Computed values

DD-PBE0 on HSE06 geometries predicts that a vanadium-for-hafnium substitution in monoclinic HfO₂ [P2₁/c, #14] (charge -1, spin 1, about C1 symmetry, nucleus: Hf with 7 O at 2.04 to 2.25 Å, 3.4 Å from the atom with the most spin) (remark: hardly checked against measurements for such a metal; the isotropic part lacks core polarization) has an isotropic component of the ¹⁷⁷Hf hyperfine tensor of 2.62 MHz and a dipolar ¹⁷⁷Hf hyperfine coupling constant T (A∥ = a_iso + 2T) of 0.14 MHz.